First-principles data

Calculations on an O atom (in C3H9O3Si; bonded to O and C; accepting an H bond from O) of the adsorbed product of the step O-SiMe3* + O3 → O-SiMe2(OOOMe)* (earlier: SiMe3(NMe2) binds at O-H and loses NMe2 as HNMe2) on (101) surface of α-cristobalite SiO<sub>2</sub> with a single-silanol density of 4.9 nm⁻² (coverage 0.61 per nm²) with r2SCAN+rVV10 (remark: the product may have lower forms) yield an interatomic distance between bonded O atoms of 1.43 Å, a bond length d(O-C) of 1.43 Å, a H-to-acceptor distance in the hydrogen bond received from oxygen of 1.76 Å and a height along the surface normal, measured from the adsorbate-free slab's topmost heavy atom of 1.3 Å.
Calculations on O<sub>i</sub> in InGaZnO<sub>4</sub> (indium gallium zinc oxide) [P2/m] (Ga and Zn ordered in rows, charge 0, C1 but nearly Cs symmetry) with PBEsol at r2SCAN's lattice yield an O–O bond length at the defect of 1.442 Å.